neptunium trihydride in No. 164 ((0001) biaxial strain, ε = +1.2%) was studied in GAM, where its theoretical band gap equals 0.0 eV. Within DFT-PBEsol, ordered Sn0.5Ge0.5Se in No. 166 is found to have a volume of 24 Å³ per atom.